Computed values

We ran r²SCAN on In2B3P2Sb3 (Imm2, no. 44) and found that its E_f is 0.21 eV/atom.
When PbSnLa6O4 (Cmmm, no. 65) is calculated with LDA (remark: doubtful: it includes the strain energy of another functional's geometry), the E_f is -2.40 eV/atom.
When NbLi2AsO6 (R-3, no. 148) is calculated with r²SCAN, the E_f is -2.19 eV/atom.
We ran PBEsol on AlCu2Ti (Fm-3m, no. 225) and found that its E_f is -0.33 eV/atom.
When CaAuLiGe2 (I-4m2) is calculated with PET-OMat-S (machine-learned potential), the E_f is -0.55 eV/atom.
When CaHfTiPt2 (I-4m2) is calculated with PET-OMAD-S (machine-learned potential), the E_f is -0.79 eV/atom.
When AgKCsSb (P2_1/m, no. 11) is calculated with rev-vdW-DF2, the E_f is -0.41 eV/atom.
When WMo5 (P4/mmm, no. 123) is calculated with PET-OMat-S (machine-learned potential), the E_f is 0.00 eV/atom.
When ordered Zn0.5Cd0.5S0.5Se0.5 (Pmc2_1, no. 26) is calculated with MS0, the E_f is -0.69 eV/atom.
When PdTe2Se3 (Pm, no. 6) is calculated with PBEsol, the E_f is -0.19 eV/atom.
When ZnMgSi (P-62m, no. 189) is calculated with HSE06, the E_f is 0.08 eV/atom.
When TaRuIrCo (Pmmm) is calculated with BLYP (remark: doubtful: it includes the strain energy of another functional's geometry), the E_f is -0.35 eV/atom.
We ran HSE06 on CuMgSi (P4/nmm, no. 129) and found that its E_f is -0.13 eV/atom.
When ScGdO2 (R-3m, no. 166) is calculated with PBEsol, the E_f is -2.94 eV/atom.
When ZrHf2NbN4 (P4/mmm) is calculated with HSE06 (remark: doubtful: it includes the strain energy of another functional's geometry), the E_f is -1.60 eV/atom.
When ordered Hg0.5Cd0.5Se0.5Te0.25S0.25 (P1, no. 1) is calculated with r²SCAN+D3(BJ), the E_f is -0.45 eV/atom.